UNi2Ge2 (space group I4/mmm) by r²SCAN => largest site-resolved magnetic moment 2.36 μ_B, volume magnetization μ_0M 0.00 T, spin polarization ratio at the Fermi energy (absolute value) 0.00 %, energy of the lowest non-ferromagnetic order relative to the ferromagnetic state -249 meV per magnetic atom
TaV15P64 (space group C2) by r²SCAN => largest site-resolved magnetic moment 1.70 μ_B, volume magnetization μ_0M 0.00 T
Sc6CuAl3 (space group P2_1/m) by r²SCAN (remark: the magnetic order is undecided) => largest site-resolved magnetic moment 0.24 μ_B, volume magnetization μ_0M 0.06 T, spin polarization ratio at the Fermi energy (absolute value) 10 %, energy of the lowest non-ferromagnetic order relative to the ferromagnetic state 0.0 meV per magnetic atom
Co3Ga2 (space group P4/mmm) by r²SCAN (remark: the magnetic order is undecided) => largest site-resolved magnetic moment 2.19 μ_B, volume magnetization μ_0M 0.49 T, spin polarization ratio at the Fermi energy (absolute value) 33 %, energy of the lowest non-ferromagnetic order relative to the ferromagnetic state 72 meV per magnetic atom
La6TaO12 (space group R-3) by r²SCAN+rVV10 => largest site-resolved magnetic moment 0.15 μ_B, volume magnetization μ_0M 0.04 T, spin polarization ratio at the Fermi energy (absolute value) 100 %, energy of the lowest non-ferromagnetic order relative to the ferromagnetic state 11 meV per magnetic atom
NdFeO3 (space group Pnma) by r²SCANh (remark: 4f moments left out) => largest site-resolved magnetic moment 3.93 μ_B, volume magnetization μ_0M 0.00 T, energy of the lowest non-ferromagnetic order relative to the ferromagnetic state -235 meV per magnetic atom [experiment: ordered moment = 4.57 μB (orthorhombic perovskite, powder, for Fe, neutron diffraction), saturation magnetisation = 0.00616 T (orthoferrite, weak net moment of canted antiferromagnet)]
InCrO4 (space group Cmmm) by r²SCAN+U => largest site-resolved magnetic moment 1.12 μ_B, volume magnetization μ_0M 0.18 T, energy of the lowest non-ferromagnetic order relative to the ferromagnetic state 7 meV per magnetic atom
TbNi9In2 (space group P4/mbm) by r²SCAN (remark: 4f moments left out) => largest site-resolved magnetic moment 0.65 μ_B, volume magnetization μ_0M 0.00 T, spin polarization ratio at the Fermi energy (absolute value) 0.00 %, energy of the lowest non-ferromagnetic order relative to the ferromagnetic state -9 meV per magnetic atom
Na2CoGeO4 (space group Pc) by r²SCAN+U (remark: the magnetic order is undecided) => largest site-resolved magnetic moment 2.50 μ_B, volume magnetization μ_0M 0.33 T, energy of the lowest non-ferromagnetic order relative to the ferromagnetic state 0.0 meV per magnetic atom [experiment: Na2CoGeO4 (phase not stated): ordered moment = 3 μB (for Co, 1.2 K)]
Sr3LaAl3TaO12 (space group Amm2) by r²SCAN (remark: the magnetic order is undecided) => largest site-resolved magnetic moment 0.14 μ_B, volume magnetization μ_0M 0.05 T, spin polarization ratio at the Fermi energy (absolute value) 79 %, energy of the lowest non-ferromagnetic order relative to the ferromagnetic state 2 meV per magnetic atom
Mn7ZnN2 (space group P4/mmm) by r²SCAN => largest site-resolved magnetic moment 3.88 μ_B, volume magnetization μ_0M 1.11 T, spin polarization ratio at the Fermi energy (absolute value) 37 %, energy of the lowest non-ferromagnetic order relative to the ferromagnetic state -118 meV per magnetic atom
AcNi2 (space group P6/mmm) by r²SCAN => largest site-resolved magnetic moment 0.41 μ_B, volume magnetization μ_0M 0.00 T, spin polarization ratio at the Fermi energy (absolute value) 0.00 %, energy of the lowest non-ferromagnetic order relative to the ferromagnetic state -6 meV per magnetic atom
NaMnCrF6 (space group P321) by r²SCAN+U (remark: the magnetic order is undecided) => largest site-resolved magnetic moment 4.25 μ_B, volume magnetization μ_0M 0.60 T, energy of the lowest non-ferromagnetic order relative to the ferromagnetic state -1 meV per magnetic atom [experiment: NaMnCrF6 (phase not stated): saturation moment per atom = 0.67 μB (4.2 K)]
Ni3Ir2 (space group R-3m) by r²SCAN => largest site-resolved magnetic moment 0.95 μ_B, volume magnetization μ_0M 0.67 T, spin polarization ratio at the Fermi energy (absolute value) 36 %, energy of the lowest non-ferromagnetic order relative to the ferromagnetic state 16 meV per magnetic atom
MnFe3O5 (space group Cmcm) by r²SCAN+U (remark: the magnetic order is undecided) => largest site-resolved magnetic moment 4.15 μ_B, volume magnetization μ_0M 0.00 T, energy of the lowest non-ferromagnetic order relative to the ferromagnetic state -111 meV per magnetic atom
Ti5MnCo6 (space group Cmmm) by r²SCAN => largest site-resolved magnetic moment 3.58 μ_B, volume magnetization μ_0M 0.64 T, spin polarization ratio at the Fermi energy (absolute value) 68 %, energy of the lowest non-ferromagnetic order relative to the ferromagnetic state 30 meV per magnetic atom
PrRh2Pb (space group Fm-3m) by r²SCAN (remark: 4f moments left out) => largest site-resolved magnetic moment 0.35 μ_B, volume magnetization μ_0M 0.11 T, spin polarization ratio at the Fermi energy (absolute value) 9 %, energy of the lowest non-ferromagnetic order relative to the ferromagnetic state 9 meV per magnetic atom
CrCoPt2 (space group P4/mmm) by r²SCAN => largest site-resolved magnetic moment 3.17 μ_B, volume magnetization μ_0M 0.25 T, spin polarization ratio at the Fermi energy (absolute value) 78 %, energy of the lowest non-ferromagnetic order relative to the ferromagnetic state -141 meV per magnetic atom
Ca5V3O12 (space group Pnma) by r²SCAN (remark: the magnetic order is undecided) => largest site-resolved magnetic moment 0.35 μ_B, volume magnetization μ_0M 0.04 T, spin polarization ratio at the Fermi energy (absolute value) 100 %, energy of the lowest non-ferromagnetic order relative to the ferromagnetic state 0.0 meV per magnetic atom
Ca3ZnV4(PO4)8 (space group C2/m) by r²SCAN+U => largest site-resolved magnetic moment 0.81 μ_B, volume magnetization μ_0M 0.00 T, energy of the lowest non-ferromagnetic order relative to the ferromagnetic state -2 meV per magnetic atom
YFeH4 (space group Cmcm) by r²SCAN+rVV10 => largest site-resolved magnetic moment 0.83 μ_B, volume magnetization μ_0M 0.24 T, energy of the lowest non-ferromagnetic order relative to the ferromagnetic state 8 meV per magnetic atom
GaCrO3 (space group R32) by r²SCAN => largest site-resolved magnetic moment 2.39 μ_B, volume magnetization μ_0M 0.00 T, energy of the lowest non-ferromagnetic order relative to the ferromagnetic state -26 meV per magnetic atom
AgSc7B24O48 (space group C2) by PBE0 (remark: the magnetic order is undecided) => largest site-resolved magnetic moment 0.81 μ_B, volume magnetization μ_0M 0.03 T
La16MnCu15Sb32 (space group I-42m) by GGA-PBEsol => largest site-resolved magnetic moment 3.41 μ_B, volume magnetization μ_0M 0.00 T, spin polarization ratio at the Fermi energy (absolute value) 0.00 %, energy of the lowest non-ferromagnetic order relative to the ferromagnetic state -8 meV per magnetic atom
Sr4Cr3O9 (space group P3) by r²SCAN (remark: the magnetic order is undecided) => largest site-resolved magnetic moment 2.33 μ_B, volume magnetization μ_0M 0.04 T, energy of the lowest non-ferromagnetic order relative to the ferromagnetic state -34 meV per magnetic atom
Y11FeF36 (space group P1) by r²SCAN (remark: the magnetic order is undecided) => largest site-resolved magnetic moment 4.01 μ_B, volume magnetization μ_0M 0.11 T, energy of the lowest non-ferromagnetic order relative to the ferromagnetic state 0.0 meV per magnetic atom
Al15Sn8WO32 (space group P1) by r²SCAN => largest site-resolved magnetic moment 0.83 μ_B, volume magnetization μ_0M 0.04 T
Sc2IrO6 (space group P42/mnm) by r²SCAN => largest site-resolved magnetic moment 1.10 μ_B, volume magnetization μ_0M 0.00 T, energy of the lowest non-ferromagnetic order relative to the ferromagnetic state -67 meV per magnetic atom
4H-SrMnO3 by r²SCAN => largest site-resolved magnetic moment 2.38 μ_B, volume magnetization μ_0M 0.00 T, energy of the lowest non-ferromagnetic order relative to the ferromagnetic state -105 meV per magnetic atom [experiment: SrMnO3 (cubic perovskite, Pm-3m): ordered moment = 2.6 μB (for Mn)]
BaV3O8 (space group P2_1/m) by HSE => largest site-resolved magnetic moment 0.68 μ_B, volume magnetization μ_0M 0.00 T, energy of the lowest non-ferromagnetic order relative to the ferromagnetic state -1 meV per magnetic atom
RbVMo2O8 (space group P-3m1) by r²SCAN+U => largest site-resolved magnetic moment 1.47 μ_B, volume magnetization μ_0M 0.00 T, energy of the lowest non-ferromagnetic order relative to the ferromagnetic state -2 meV per magnetic atom
IrSb7Te16F48 (space group P1) by r²SCAN+rVV10 (remark: the magnetic order is undecided) => largest site-resolved magnetic moment 0.83 μ_B, volume magnetization μ_0M 0.02 T, energy of the lowest non-ferromagnetic order relative to the ferromagnetic state 0.0 meV per magnetic atom